Calculated properties

Within r2SCAN meta-GGA, LuAg4 [I4/m, tetragonal] (r2SCAN-optimized geometry) is found to have a product ρλ of resistivity and mean free path (constant mean free path, along a) of 16.5 ×10⁻¹⁶ Ω m², a product ρλ of resistivity and mean free path (constant mean free path, along c) of 14.3 ×10⁻¹⁶ Ω m² and a product ρλ of resistivity and mean free path (constant mean free path, from the conductivity's mean over directions) of 15.7 ×10⁻¹⁶ Ω m².
Within harmonic transition-state theory on rev-vdW-DF2, the reaction AlH3(N(CH3)3)* → AlH3* + N(CH3)3* on Al-terminated θ-CuAl2(001) precovered with 8.2 Cl per nm² (1.46 nm² cell) (remark: this method missed its lab check on clean surfaces' barriers; the surface itself rearranges; no saddle, and the path may rise further; may be too fast, as any rise to the separated fragments isn't counted) is found to have a log10 of the forward rate constant in s⁻¹ (200 °C) of -0.3, a log10 of the forward rate constant in s⁻¹ (300 °C) of 2.2 and a log10 of the forward rate constant in s⁻¹ (400 °C) of 4.0.
The reaction O-H* + HfCp2Cl2 → O-Hf(C5H5)2Cl* + HCl (HfCp2Cl2 = dichlorobis(cyclopentadienyl)hafnium) on OH/NH-covered β-Si3N4(0001), with 6.0 OH nm⁻² and 6.0 NH nm⁻² (slab cell with a surface area of 1.50 nm²) was studied in optB88-vdW//r²SCAN+rVV10 (remark: not checked against measurements; the slab has a lower form), where its reaction energy (from the separated reactants to the adsorbed products) equals -0.44 eV, its reaction energy (from the separated reactants to the separated products) equals -0.05 eV, its reaction energy (from the separated reactants to the separated products, with the surface annealed) equals -0.46 eV and its desorption energy of the gaseous product equals 0.39 eV.
the gas-phase silylation SiH2Cl2 + Si2Cl6 → SiHCl2SiCl3 + SiHCl3 was studied in PBE0-D3(BJ)//ωB97X-D3(BJ) (remark: not checked against measurements), where its activation enthalpy at 298 K (from separated reactants, singlet path) equals 249.6 kJ/mol.
Within HSE06 on r²SCAN+rVV10 geometries, tetragonal (P42/nmc) Hf0.5Zr0.5O2 with La on 3.12% of the cation sites, Al on 3.12% of the cation sites and compensating vacancies on 1.56% of the O sites (stress-free, one quasi-random Hf15Zr15LaAlO63 cell) (remark: the same calculation in r2SCAN+rVV10 missed its lab check; the tetragonal cell is distorted, and is tetragonal only on average) is found to have an energy relative to the polar Pca21 phase of 0.2 meV per formula unit.
Within HSE06 on r²SCAN+rVV10 geometries, 3R-stacked bilayer MoS2 (AbA BcB) (under +1% biaxial strain, stacking listed bottom to top, anions in uppercase) (remark: not checked against measurements) is found to have a computed band gap of 1.46 eV.
SiH2I adsorbed on Si-terminated PtSi(011) (axes b < a < c) precovered with 6.3 Cl per nm² (lateral cell area: 1.58 nm²) was studied in optB88-vdW//rev-vdW-DF2 (remark: the same calculation in rev-vdW-DF2 missed its lab check on clean surfaces), where its formation energy (against SiH4(g), HI(g) and H2(g)) equals -0.93 eV and its change in adsorption energy from the clean surface (positive if weaker) equals 0.89 eV.
Within RPBE, the coincidence interface of NiAl(110) with O-terminated α-quartz SiO2(0001) (coincidence-site match of 15:8 surface cells, θ = 30°, SiO2 strain 2.9%, 0.8%) (remark: the same calculation in r2SCAN missed its lab check; an idealized interface; a lower structure may exist; the partner has distorted; the bare oxygen-rich face may have a lower form; its electronic or magnetic state is unsure) is found to have a work of separation (each face keeping its interfacial atoms) of 4.60 J/m².
Si-site Pd (Pd_Si) in 4H-SiC (Si_h site, net magnetic moment 3 μB when the charge is -1 and 2 μB when it is -2) was studied in HISS + one-dimensional multiphonon theory with HSE06 coupling (remark: from an extrapolated curve; such values missed their lab check badly, and real capture can be far faster), where its direct multiphonon capture cross-section at 300 K (electron capture at charge -1) equals 1.4e-18 cm².
Within LAK on r²SCAN geometries, an H atom (neighbours In at 1.85 Å (which has 4 O), In at 1.97 Å (4 O); nearest O at 2.65 and 2.74 Å) at an O vacancy holding two H (charge +2; as one H on metal and a hydroxyl; the missing O was bonded to 2 In and 1 Zn; nearest metals In at 2.0 Å, In at 2.3 Å, Zn at 2.7 Å, Ga at 3.4 Å and Ga at 3.6 Å) in amorphous InGaZnO4 (remark: such values missed their lab check, which had only other elements; a learned potential made the glass; the structure isn't a minimum in HSE06) is found to have a quadrupole coupling C_Q of ²H of 0.048 MHz and a field-gradient asymmetry η of 0.61.
Within r²SCAN+rVV10, Sc_Al–O_N pair at the 180° (21-30) domain wall in wurtzite AlN (kinked IDB*, kink spacing 2½ cells, migrating by kink motion, charge state +1, defect at fractional coordinates (0.333, 0.667, 0) and (0.667, 0.333, 0) of the nonpolar parent cell, one defect per 82 Å² of wall) is found to have a shortest bond of Sc (at its best place at the wall) of 2.01 Å, a Bader charge of Sc (at its best place at the wall) of 1.91 e, a shortest bond of O (at its best place at the wall) of 1.87 Å, a Bader charge of O (at its best place at the wall) of -1.71 e, a shortest bond of Sc (in its preferred domain) of 2.01 Å and a Bader charge of Sc (in its preferred domain) of 1.90 e.
Within harmonic transition-state theory on r²SCAN+rVV10//rev-vdW-DF2, the reaction HCO* → CO* + H* on Al/Rh-terminated RhAl(110) (remark: the same calculation in rev-vdW-DF2 missed its lab check on barriers) is found to have a log10 of the forward rate constant in s⁻¹ (200 °C) of 7.1, a log10 of the forward rate constant in s⁻¹ (300 °C) of 8.1, a log10 of the forward rate constant in s⁻¹ (400 °C) of 8.9 and a log10 of the backward rate constant in s⁻¹ (300 °C, per site at unit coverages) of -3.6.
Within PBE0-D3(BJ)/SMD//B3LYP-D4, H3PO4-assisted hydrolysis of the Si-F bond of Si(SiH3)3-F (cluster model of halogen-etched Si) in water (extra explicit H2O: 3, etchant: 1 mol/L, pathway: direct, no adduct) (remark: this method missed its lab check) is found to have a Gibbs energy of the reactant complex relative to the separated reactants (25 °C) of 23.1 kJ/mol, a Gibbs energy of the transition state relative to the separated reactants (Si-O forms, Si-F breaks and 4 H transfers, 25 °C) of 73.9 kJ/mol and a Gibbs energy of the product complex relative to the separated reactants (25 °C) of 17.8 kJ/mol.
Within binary-encounter-Bethe (BEB) theory on Hartree-Fock orbitals with an ωB97M-V threshold, gaseous nPrOH (name: 1-propanol) (remark: not checked against measurements) is found to have a total electron-impact ionization cross section at 100 eV of 9.70 Å², a total electron-impact ionization cross section at 200 eV of 7.89 Å², a total electron-impact ionization cross section at 500 eV of 4.71 Å² and a total electron-impact ionization cross section at 1000 eV of 2.87 Å².
wurtzite Al0.83Sc0.17N with 16.7% Lu on the cation sublattice (σ = 0, Al32Sc8Lu8N48 SQS (one configuration), homogeneous P reversal, wurtzite → h-BN-like → inverted wurtzite) was studied in r²SCAN+rVV10 (remark: this method missed its lab check; real films switch at far lower fields), where its intrinsic coercive field from the path's steepest slope (forward) equals 16.4 MV/cm and its intrinsic coercive field from the path's steepest slope (backward) equals 17.9 MV/cm.
Within PBEsol at r²SCAN's lattice, the C–S complex (C_O–S_O) in monoclinic HfO2 [P21/c, monoclinic] (charge +1, at a 3-fold site of O, C1 symmetry, local vibrational mode: the only one, shared by the defect's C and S) (remark: its lab check passed, but had no case like this; may lie within the host's longitudinal optical band) is found to have a harmonic wavenumber of 861 cm-1.
subsurface O interstitial in Cu(100) (1.7 O/nm², most stable site at a depth of 2.15–4.3 Å) was studied in rev-vdW-DF2, where its height of O above the clean surface's top atoms equals -3.48 Å, its distance from O to the nearest Cu equals 1.98 Å and its Bader charge of O equals -1.08 e.
the reaction Ru(PhEt)(chd)* → Ru(chd)* + PhEt* on Ru(0001) precovered with 7.5 NH per nm² (1.59 nm² cell, PhEt: ethylbenzene, chd: 1,3-cyclohexadiene) was studied in optB88-vdW//rev-vdW-DF2 (remark: the same calculation in rev-vdW-DF2 missed its lab check on clean surfaces' barriers; DFT didn't follow the whole path), where its activation barrier from the adsorbed reactant equals 1.39 eV and its energy of the transition state relative to the gas-phase reactant equals 0.18 eV.
an N vacancy near the interface of SiO2 on Si3N4 (1.1 Å into the amorphous SiO2 from interface 1, at a site bonded to 3 Si) was studied in HSE06 hybrid DFT (remark: one site in one model; this method missed its lab check), where its isotropic Si-29 hyperfine coupling of the atom with the most spin (charge state 0) equals -961.7 MHz.
Within RPBE//rev-vdW-DF2, the cleavage of one H atom from adsorbed SiH3CH3 to form SiH2CH3* and H* on the Sc/Si termination of ScSi(010) (axes chosen so that c < a < b) (remark: not checked against measurements; the program warned about an electronic state) is found to have a reaction energy (each species adsorbed separately) of -0.30 eV.
O-site N (N_O) in A-La2O3 (charge 0, spin 1/2, on the O site with 6 La at a mean 2.73 Å, about D3d symmetry, nucleus: La with 7 O at 2.36 to 2.74 Å, 4.78 Å from the atom with the most spin, mean of 6 alike) was studied in PBEsol on HSE06 geometries, where its net spin on the atom (in its Voronoi cell) equals 0.000 electrons.
Within r²SCAN+rVV10//rev-vdW-DF2, the surface step AlH2(N(CH3)2)* → AlH(N(CH3)2)* + H* on the Al-terminated RuAl(100) surface (remark: the same calculation in rev-vdW-DF2 missed its lab check) is found to have an activation barrier from the adsorbed reactant of 1.14 eV and an energy of the transition state relative to the gas-phase reactant of -1.83 eV.
Within r²SCAN+rVV10, the reaction Si-O + H2O → Si-OH + H-O of one molecule with one Si-O bond in vitreous La2Si2O7 (at one 1.64 Å bond picked as typical, with the attacked Si bonded to 4 O, and the leaving O to 1 Si and 2 La at angles of 95° and 118° to the bond, in the product) (remark: a learned potential made the glass; other bonds change too) is found to have a Bader charge of the attacked Si of 3.21 e, a Bader charge of the leaving O of -1.34 e, a Bader charge of the molecule's O of -1.50 e and a Bader charge of the transferred H of 0.64 e.
Within r²SCAN+rVV10 + harmonic transition-state theory on rescaled r²SCAN geometries and vibrations, O_i diffusion in TiAlN2 [I41/amd, tetragonal] (at rest O takes a site of N and pushes that atom out, in the slowest direction, along [001]) (remark: not checked against measurements; most of the impurity would be trapped at vacancies, so a measured diffusivity would be lower) is found to have a log10 of the diffusivity in m²/s (100 °C) of -41.1, a log10 of the diffusivity in m²/s (400 °C) of -25.6, a log10 of the diffusivity in m²/s (800 °C) of -18.4, an activation energy of diffusion (Arrhenius slope at 400 °C) of 2.57 eV and a log10 of the diffusion prefactor D0 in m²/s (400 °C) of -6.3.